Crystal & System & Theory & Remark & d$_{avg}$ of the bonds involved in the stretching mode [Å] & Axial component of the bond's Cartesian interatomic force constant [eV/Å²] & Weight of the assigned motion in the band [%] \\
\hline
α-cristobalite SiO2(101) with 4.9 single silanols per nm² & band of the C-C stretch of CH3 bonded to C (mixed with the antisymmetric N-C stretch of CH2 bonded to C and N; the highest in wavenumber of 3 such; one mode per cell) at the reacting site after the step O-H* + SiMe3(NEt2) → O-SiMe2(NEt2)* + CH4, 1.6 nm² cell & r2SCAN+rVV10 & the product may have lower forms & 1.522 & 18.3 & 44 \\